Calculated properties

compound & symmetry & system & functional & remark & result \\
\hline
Al3Zr & I4/mmm & Al vacancy, D023 structure & DFT (r2SCAN) & not checked against measurements & pressure derivative of the migration enthalpy, ∂H$_m$/∂p, for hops along c 2.0 Å3; effective attempt frequency from the Vineyard formula, c direction 6.8 THz; magnitude of the imaginary frequency at the saddle point along c 4.4 THz \\
ScSi & #63 & Si vacancy & DFT (r2SCAN) & not checked against measurements; a lower path may exist & migration volume along b 15.8 Å3; Vineyard attempt frequency along b 21 THz; absolute value of the imaginary vibrational frequency of the transition state for the hop along b 2.1 THz \\
Ta2Si & I4/mcm & interstitial Si & DFT (r2SCAN) & not checked against measurements & pressure derivative of the migration enthalpy, ∂H$_m$/∂p, for hops along c 1.9 Å3; effective attempt frequency from the Vineyard formula, c direction 13 THz; magnitude of the imaginary frequency at the saddle point along c 3.9 THz \\
NiSi$_2$ & #225 & Ni vacancy & DFT (r2SCAN) & not checked against measurements & ΔV$_m$ 5.1 Å3; Vineyard prefactor 12 THz; magnitude of the imaginary frequency at the saddle point 4.3 THz \\
PtAl & #198 & V_Pt–V_Al complex & DFT (r2SCAN) & not checked against measurements; a lower path may exist & ΔV$_m$ -0.8 Å3; Vineyard prefactor 21 THz; magnitude of the imaginary frequency at the saddle point 2.2 THz \\
Ru$_2$Si & #62 & Ru vacancy & DFT (r2SCAN) & not checked against measurements & migration volume along b 2.2 Å3; Vineyard attempt frequency along b 14 THz; absolute value of the imaginary vibrational frequency of the transition state for the hop along b 2.1 THz \\
Al8Mo3 & C2/m & Mo vacancy, cell with β = 101° & DFT (r2SCAN) & not checked against measurements; a lower path may exist; uses lower magnetic states in which it wasn't relaxed & pressure derivative of the migration enthalpy, ∂H$_m$/∂p, for hops along c 4.1 Å3; effective attempt frequency from the Vineyard formula, c direction 1300 THz; magnitude of the imaginary frequency at the saddle point along c 2.8 THz \\
HfAl & #63 & Hf vacancy & DFT (r2SCAN) & not checked against measurements; uses lower magnetic states in which it wasn't relaxed & pressure derivative of the migration enthalpy, ∂H$_m$/∂p, for hops along c 2.0 Å3; effective attempt frequency from the Vineyard formula, c direction 7.4 THz; magnitude of the imaginary frequency at the saddle point along c 1.7 THz \\
Pt2Si & I4/mmm & Pt-Si divacancy & DFT (r2SCAN) & not checked against measurements & migration volume in the basal plane -2.7 Å3; ν* (Vineyard), ⊥ c 31 THz; magnitude of the imaginary frequency at the saddle point for basal-plane migration 2.6 THz \\